r2SCAN+rVV10 gives the (101) surface of Tl3SiTe3 (P-1) a surface energy of 0.26 J/m². r2SCAN+rVV10 gives the (213) surface of chalcopyrite ZnGeP2 (I-42d) a surface energy of 1.15 J/m². r2SCAN+rVV10 predicts that the (110) surface of Mg8Al (I4/mmm) has a surface energy of 0.88 J/m². r2SCAN meta-GGA predicts that the (121) surface of orthorhombic YF3 (Pnma) has a surface energy of 0.85 J/m². r2SCAN+D4 predicts that the SbAsS₃ (102) surface (Pnma) has a surface energy of 0.23 J/m². r2SCAN+rVV10 gives the Ba₂HfS₄ (001) surface (I4/mmm) a surface energy of 0.49 J/m². r2SCAN+U+rVV10 gives the alpha-cobalt metavanadate (111) surface (C2/m) a surface energy of 0.96 J/m². r2SCAN+rVV10 predicts that the AuIn₃₂As₇P₂₄ (111) surface (Cmm2) has a surface energy of 0.78 J/m².